DFT results

Within DFT (LDA), a 4-layer WS2 slab with stacking order AbA-CaC-AbA-BcB (stacking listed bottom to top, anions in uppercase) (remark: not checked against measurements; the LDA lacks long-range dispersion) is found to have an Eb per interface of 12.09 meV/Å^2.
Within r2SCAN+rVV10, a 4-monolayer-thick WSe2 nanosheet in an AbA-BcB-AbA-BaB arrangement (stacking listed bottom to top, anions in uppercase) (remark: not checked against measurements) is found to have an Eb per interface of 22.03 meV/Å^2, an electrostatic potential jump from the vacuum below to the vacuum above of 0.6 mV and an out-of-plane 2D polarization (positive upward) of 0.005 pC/m.
a 5-layer stack of MoS2 in AbA CaC BcB CaC AcA stacking (stacking listed bottom to top, anions in uppercase) was studied in DFT (LDA) (remark: not checked against measurements; the LDA lacks long-range dispersion), where its Eb per interface equals 12.66 meV/Å^2.